Simulation summary

formula & system & functional & remark & ground-state partial charge on Ir from Bader analysis [e] & Bader atomic charge q(Ir) in the core-hole final state, hole charge counted [e] \\
\hline
bare Ir(111) & surface Ir atom (bonded to 9 Ir, and to Ge of the adsorbate; 0.1 Å above the adsorbate-free surface's top heavy atom) beside the adsorbed product of the step GeH4 → GeH3* + H*, coverage 0.98 per nm² & r2SCAN on r2SCAN+rVV10 geometries & the product may have lower forms & -0.24 & -0.40 \\